formula & symmetry & case & experiment & functional & calculated E$_{gap}$ [eV] \\
\hline
Ni2SSe & P3m1 & - & - & DFT (LDA) & 0.00 \\
ScGaN2 & Fd-3m & - & - & DFT-PBE & 1.38 \\
alpha-AuO$_{2}$F$_{6}$ & - & -2% uniaxial deformation along [100] & - & PBEsol+D3(BJ) & 0.00 \\
ordered W$_{0.75}$Mo$_{0.25}$Se$_{2}$ & No. 44 & (001) plane strained biaxially by -0.5% & - & GFN1-xTB (tight binding) & 1.47 \\
orthorhombic barium hydride & - & - & - & HSE06@PBE & 3.66 \\
titanium dioxide (anatase) & - & - & band gap = 3.2 eV (anatase) & hybrid DFT (HSE06) & 3.52 \\
ordered Sn$_{1.5}$Ge$_{1.5}$N$_{4}$ & No. 146 & (0001) plane strained biaxially by -2.4% & - & vdW-DF-cx & 0.96 \\
GeY$_{2}$Sb$_{2}$Te$_{7}$ & No. 156 & (0001) plane strained biaxially by +3% & - & HSE06@PBE & 0.64 \\
Na3As-type sodium antimonide & - & P = 6 GPa & Na3Sb (hexagonal, P63/mmc): band gap = 1.1 eV (n-type photocathode) & PBE+D3(BJ) & 1.16 \\
WMo$_{2}$N$_{3}$ & No. 194 & P = 2.5 GPa & - & LAK & 0.00 \\
SnCdS$_{2}$ & No. 187 & same cell size and shape as SnHgS$_{2}$ & - & hybrid DFT (HSE06) & 0.97 \\
Au$_{2}$NiAg & No. 216 & - & - & DFT (r2SCAN) & 0.00 \\
ZrReS$_{4}$ & No. 187 & - & - & DFT-PBEsol & 0.00 \\
Pt$_{2}$AgCu$_{3}$ & No. 6 & same cell size and shape as Ni$_{2}$AgCu$_{3}$ & - & DFT-PBE & 0.00 \\
IrCuAl6 & P-6m2 & at 1.5 GPa & - & RPBE & 0.00 \\
Cu$_{7}$Al & No. 10 & - & - & DFT-PBE & 0.00 \\